DFT results

Q: What does dielectric-dependent r2SCAN hybrid on r2SCAN geometries give for Si-site C impurity at the 30-degree Shockley partial dislocation in Si (silicon) (space group No. 227) (Burgers vector 1/6⟨112⟩, line along ⟨110⟩, glide plane (111), core structure: glide set, with its core atoms paired along the line, one defect per 15.4 Å of line) (remark: the same calculation in r2SCAN missed its lab check)?
A: The binding energy to the dislocation in charge state 0 (positive = attractive) is 0.66 eV.

Q: What does r2SCAN meta-GGA give for V_Ga at the As core of the 90° Shockley partial dislocation in GaAs (gallium arsenide) (space group No. 216) (Burgers vector 1/6⟨112⟩, line along ⟨110⟩, glide plane (111), core structure: glide set, with the double-period reconstruction, one defect per 16.0 Å of line) (remark: this method missed its lab check in Si; includes the potential of a charged line, which depends on the cell)?
A: The defect–dislocation interaction energy, attraction counted as positive, Fermi energy 0.2 eV above the valence band edge is 1.82 eV and the defect–dislocation interaction energy, attraction counted as positive, Fermi energy 0.82 eV above the valence band edge is 1.90 eV.